At the PBE+D3(BJ) level, a nanosheet of InAlS3 [Cm] (2 ML) shows a cleavage energy of 0.32 J/m2.